Calculations on a Si atom (bonded to 4 O at 1.57 to 1.64 Å; bonded to the added O; 0.3 Å into the amorphous SiO2 from the interface) at interstitial O (charge -2; 1.1 Å into the amorphous HfO2 from the interface) in a stack of amorphous HfO2 on an amorphous SiO2 substrate with PBEsol ΔSCF on HSE06 geometries (remark: atoms' shifts narrowly missed their lab check; one small model of the interface; the frozen core made Si's shifts 12% too large in test molecules) yield a core-level Si 2p binding-energy shift (relative to the same atom without the defect) of -1.39 eV, an initial-state part of the Si 2p shift (relative to the same atom without the defect) of -1.38 eV and a final-state (screening) part of the Si 2p shift (relative to the same atom without the defect) of -0.01 eV. Calculations on a Si atom (bonded to 2 O at 1.59 to 1.67 Å, 1 C at 2.02 Å and 1 Si at 2.63 Å; 1.4 Å from the defect's centre; 1.5 Å into the amorphous SiO2 from the interface at the C face (000-1) of 4H-SiC) at an O vacancy (charge 0; 2.5 Å into the amorphous SiO2 from the interface at the C face (000-1) of 4H-SiC) in a stack of SiO2/4H-SiC stack with (0001) and (000-1) interfaces with HSE06 ΔSCF (remark: atoms' shifts narrowly missed their lab check; one small model of the interface; the frozen core made Si's shifts 12% too large in test molecules; includes this model's interface dipole) yield a core-level Si 2p binding-energy shift (relative to the mean line inside the 4H-SiC without the defect) of 1.48 eV. With PBEsol ΔSCF on HSE06 geometries, we obtain for a Si atom (bonded to 1 P at 2.33 Å and 3 Si at 2.35 to 2.37 Å; bonded to the added P; 1.8 Å into the Si from the Si/SiO2 interface at the channel's lower face) at a Si dangling bond (backed by two Si and one O) with P in place of the Si (charge 0; 0.3 Å into the Si from the Si/SiO2 interface at the channel's lower face) in a stack of La-doped HfO2/SiO2/Si(001) (remark: atoms' shifts narrowly missed their lab check; one small model of the interface; the frozen core made Si's shifts 12% too large in test molecules) a core-level Si 2p binding-energy shift (relative to the mean line inside the Si without the defect) of 0.02 eV, an initial-state part of the Si 2p shift (relative to the mean line inside the Si without the defect) of -0.07 eV and a final-state (screening) part of the Si 2p shift (relative to the mean line inside the Si without the defect) of 0.09 eV. Calculations on a Si atom (bonded to 3 O at 1.58 to 1.62 Å and 1 F at 1.70 Å; bonded to the added F; 0.2 Å into the amorphous Al2O3 from the interface) at an O vacancy with added 2 F (charge 0; 0.2 Å into the amorphous Al2O3 from the interface) in a stack of amorphous Al2O3 on an amorphous SiO2 substrate with PBEsol ΔSCF on HSE06 geometries (remark: atoms' shifts narrowly missed their lab check; one small model of the interface; the frozen core made Si's shifts 12% too large in test molecules; includes this model's interface dipole) yield a core-level Si 2p binding-energy shift (relative to the mean line inside the amorphous SiO2 without the defect) of 0.42 eV, an initial-state part of the Si 2p shift (relative to the mean line inside the amorphous SiO2 without the defect) of 0.57 eV and a final-state (screening) part of the Si 2p shift (relative to the mean line inside the amorphous SiO2 without the defect) of -0.15 eV.